Calculated properties

We ran r²SCAN+rVV10 on RuO4 adsorbed on fluorine-functionalized amorphous SiO2 at a coverage of 4.1 F/nm² (1.45 nm² periodic slab model) (remark: one patch of a glass that a learned potential made; the slab has a lower form) and found that its change in the cell's dipole moment on adsorption (positive if its positive end points outward) is 0.02 e Å, its zero-point correction to the adsorption energy is 0.02 eV and its harmonic entropy of adsorption (250 °C, 1 bar) is -136 J/(mol K).
When the reaction Hf(OiPr)4 → C12H27HfO4* + H* (by C-H scission; Hf(OiPr)4 = tetraisopropoxohafnium) at a full inhibitor layer of butanethiol (bound by BuSH → C4H9* + S* + ½ H2; 2.7 per nm²) on clean tungsten (110) surface (1.48 nm² periodic slab model) is calculated with optB88-vdW//r²SCAN+rVV10 (remark: not checked against measurements; an unconfirmed saddle), the transition-state energy (relative to the separated reactants) is 0.05 eV and the shift of the transition-state energy by the inhibitor (inhibited less uninhibited surface, each at its best site) is 2.92 eV.
We ran PBEsol + Boltzmann transport with a constant relaxation time on B2 Ir5 Mg2 Si1 (space group P4/mbm, No. 127) (geometry optimized at the r²SCAN level) (remark: the same calculation in r2SCAN missed its lab check on Hall coefficients for a constant mean free path; the mean Hall coefficient's sign depends on the scattering that is assumed; so anisotropic that a polycrystal's value can lie far from the mean) and found that its ordinary weak-field Hall coefficient at 295 K (negative if electron-like) (field along a) is 3.69 ×10⁻¹⁰ m³/C, its ordinary weak-field Hall coefficient at 295 K (negative if electron-like) (field along c) is 2.33 ×10⁻¹⁰ m³/C and its ordinary weak-field Hall coefficient at 295 K (negative if electron-like) (averaged over directions) is 3.23 ×10⁻¹⁰ m³/C.
When an O atom (bonded to 1 In and 3 Zn; 3.67 Å from the defect) at an O vacancy (charge +2; the missing O was bonded to 3 In and 2 Zn; nearest metals Zn at 2.2 Å, In at 2.4 Å, In at 2.4 Å, Zn at 2.4 Å and In at 2.6 Å) in amorphous InZnO_x (In/Zn = 1/2) is calculated with HSE06 on r²SCAN geometries (remark: such values missed their lab check; a learned potential made the glass), the quadrupole coupling C_Q of ¹⁷O is 2.27 MHz.
We ran PBE0-D3(BJ)//ωB97X-D3(BJ) on the gas-phase ion-pair formation e⁻ + ZrCpCl3 → ZrCl3⁺ + Cp⁻ + e⁻ (remark: not checked against measurements) and found that its thermochemical threshold energy at 0 K is 10.25 eV.
When the aqueous transformation of the reactants HBr and In(OH)2(OIn(OH)2(H2O))(H2O) into the products InBr(OH)2(H2O) and In(OH)3(H2O) (undissociated solutes at 1 mol L⁻¹ in pure water, no explicit solvent molecules) is calculated with LC-ωPBE-D3(BJ)/SMD//B3LYP-D4 (remark: checked against only a few measurements), the Gibbs energy of reaction at 25 °C is -69.1 kJ/mol.
We ran DFT-HSE06 on an O atom (bonded to 2 Si at 1.64 to 1.65 Å with an angle of 127°; 5.4 Å into the amorphous SiO2 from the interface) in a stack of SiO2 layer on the 4H-SiC(1-100) surface (remark: one small model of the interface) and found that its intrinsic-atomic-orbital (IAO) charge of O (ground state) is -0.93 e.
When the gas-phase dissociative ionization e⁻ + CHF=CH → CHF + CH⁺ + 2 e⁻ (parent molecule: 2-fluorovinyl radical) is calculated with B2GP-PLYP-D3(BJ)//ωB97X-D3(BJ) (remark: not checked against measurements), the thermochemical threshold energy at 0 K is 17.22 eV.